Computed values

With r2SCAN+rVV10, we obtain for Mn_6 cluster on monolayer MoSe2 (lowest flat-lying form) (remark: the flat form isn't level) a shortest Mn-Mn distance in the cluster of 2.61 Å, a shortest interatomic distance to Se in the surface of 2.48 Å, an overall charge state of the cluster from Bader charge analysis of 2.02 e, a net spin magnetisation of the cluster by Hirshfeld partitioning of 1.3 μ_B and an adhesion energy relative to the free cluster frozen in its supported geometry (positive = bound) of 3.88 eV.

With r2SCAN+rVV10, we obtain for 6-atom Mn cluster on the Ta(110) surface (lowest flat-lying form) (remark: its magnetic state differs between methods) a shortest Mn-Mn distance in the cluster of 2.84 Å, a shortest interatomic distance to Ta in the surface of 2.60 Å, an overall charge state of the cluster from Bader charge analysis of -0.38 e, a net spin magnetisation of the cluster by Hirshfeld partitioning of 24.9 μ_B and an adhesion energy relative to the free cluster frozen in its supported geometry (positive = bound) of 16.14 eV.

Calculations on 5-atom Mn cluster on the Ti(0001) surface (lowest heaped or upright form) with PBEsol (remark: includes a change of the slab's own moment; the program warned about an electronic state; the slab's magnetism may be an artefact; its magnetic state differs between methods) yield a shortest Mn-Mn distance in the cluster of 2.24 Å, a shortest interatomic distance to Ti in the surface of 2.24 Å, a net spin magnetisation of the cluster by Hirshfeld partitioning of 6.8 μ_B and an adhesion energy relative to the free cluster frozen in its supported geometry (positive = bound) of 11.12 eV.

Calculations on Mn_5 cluster on monolayer MoTe2 (lowest flat-lying form) with r2SCAN+rVV10 (remark: its magnetic state differs between methods; the flat form isn't level) yield a shortest Mn-Mn distance in the cluster of 2.58 Å, a shortest interatomic distance to Te in the surface of 2.61 Å, an overall charge state of the cluster from Bader charge analysis of 1.52 e, a net spin magnetisation of the cluster by Hirshfeld partitioning of 6.7 μ_B and an adhesion energy relative to the free cluster frozen in its supported geometry (positive = bound) of 3.17 eV.